compound, space group, case, theory, remark, surface energy σ [J/m2]
KNaGe2As2, P3m1, "(11-20) surface, 7.6 Å film", LAK, doubtful: it includes the strain energy of another functional's geometry, 0.48
CaCdPb, P-62m, "(10-10) face, 13.3 Å film", DFT (PBEsol), -, 0.82
HfTa4Ir5, P4/mmm, "(110) face, 4.1 Å film", DFT (PBEsol), -, 2.86
NbMo5, C2/m, "(010) face, 6.7 Å film", WC, doubtful: it includes the strain energy of another functional's geometry, 3.23